According to r2SCAN meta-GGA, Mn23B3C3 (space group R3m) has a plasma frequency of 0.93 eV, a rms Fermi velocity of 0.78 ×10⁵ m/s, a resistivity times mean free path of 48.5 ×10⁻¹⁶ Ω m², a lowest plasma frequency of 0.87 eV, a highest plasma frequency of 0.95 eV and a resistivity times mean free path along best axis of 46.0 ×10⁻¹⁶ Ω m².
According to r2SCAN meta-GGA, TaFeAl (space group Imma) has a plasma frequency of 1.90 eV, a rms Fermi velocity of 2.11 ×10⁵ m/s, a resistivity times mean free path of 31.7 ×10⁻¹⁶ Ω m², a lowest plasma frequency of 1.79 eV, a highest plasma frequency of 2.09 eV and a resistivity times mean free path along best axis of 27.2 ×10⁻¹⁶ Ω m².